Calculated properties

MACE-MPA-0 (machine-learned potential) predicts that pyrophanite (TiMnO3) [R-3] (remark: not the ground state) has a lowest optical phonon at the zone centre (negative if imaginary) of 151.4 cm⁻¹.